crystal & space group & theory & remark & result & lab value \\
\hline
Cd$_{0.9375}$Zn$_{0.0625}$Se/Mg$_{0.75}$Zn$_{0.25}$Se on a (001) Zn$_{0.125}$Cd$_{0.875}$Se substrate & - & HSE06+SOC & - & conduction band offset E$_{c}$(Mg0.75Zn0.25Se) − E$_{c}$(Cd0.9375Zn0.0625Se) 1.01 eV; valence band offset E$_{v}$(Cd0.9375Zn0.0625Se) − E$_{v}$(Mg0.75Zn0.25Se) 0.498 eV; calculated band gap E$_{g}$ of Cd0.9375Zn0.0625Se 1.41 eV; calculated band gap E$_{g}$ of Mg0.75Zn0.25Se 2.92 eV & - \\
orthorhombic strontium stannate (010) with a cubic vanadium nitride (100) overlayer & - & r2SCAN+rVV10 with HSE06 band edges & this method failed a lab check: a barrier's change between two metals on one substrate & n-type Schottky barrier -0.146 eV; p-type Schottky barrier 3.72 eV & - \\
1L-WSSe/1L-molybdenum disulfide & - & r2SCAN+rVV10 with HSE06 band edges & - & conduction band offset E$_{c}$(WSSe) − E$_{c}$(MoS$_{2}$) 0.810 eV & - \\
MgBe$_{2}$Te$_{3}$ & Cc & DFT (r2SCAN) & - & formation energy per atom -0.62 eV atom⁻¹ & - \\
Fm-3m HfB12(100) on Fm-3m Ni(100) & - & r2SCAN+rVV10 & - & interfacial work of separation 4.57 J/m²; shortest interatomic distance across the interface 2.03 Å; work function difference (HfB$_{12}$ minus Ni) -1.09 eV & - \\
orthorhombic Ag$_{2}$BaSnS$_{4}$(010) with an orthorhombic Y$_{3}$Ge$_{4}$(001) overlayer & - & r2SCAN+rVV10 with HSE06 band edges & this method failed a lab check: a barrier's change between two metals on one substrate & n-type Schottky barrier 0.878 eV; p-type Schottky barrier 0.443 eV & - \\
hexagonal cadmium selenide (10$\bar{1}$0) with a fcc silver(100) overlayer, fit 4 & - & r2SCAN+rVV10 with HSE06 band edges & this method failed a lab check: a barrier's change between two metals on one substrate & n-type Schottky barrier 0.115 eV; p-type Schottky barrier 1.34 eV & Ag on CdSe: Schottky barrier for electrons 0.43 eV (300 K) \\
hafnium disulfide monolayer/bismuth(01$\bar{1}$2) interface & - & r2SCAN+rVV10 with HSE06 band edges & this method failed a lab check: a barrier's change between two contacts, against spectra & n-type Schottky barrier 0.264 eV; p-type Schottky barrier 1.79 eV & - \\
Pnna GeAsSe(001) on F-43m CdTe(110) & - & r2SCAN+rVV10 with HSE06 band edges & - & valence band offset E$_{v}$(GeAsSe) − E$_{v}$(CdTe) -0.499 eV; conduction band offset E$_{c}$(GeAsSe) − E$_{c}$(CdTe) 0.488 eV & - \\
1L-boron nitride/1L-PtTeSe & - & r2SCAN+rVV10 with HSE06 band edges & this method failed a lab check: barrier for holes & valence band offset E$_{v}$(PtTeSe) − E$_{v}$(BN) 1.09 eV & - \\
monoclinic copper germanium selenide (010)/cubic strontium titanate (110) interface & - & r2SCAN+rVV10 & - & interfacial work of separation 1.06 J/m²; shortest interatomic distance across the interface 1.83 Å; interfacial dipole energy 1.03 eV & - \\
hexagonal tungsten carbide (10$\bar{1}$0)/bcc chromium(110) interface & - & r2SCAN+rVV10 & - & interfacial work of separation 5.73 J/m²; shortest interatomic distance across the interface 1.89 Å; work function difference (WC minus Cr) 0.692 eV & - \\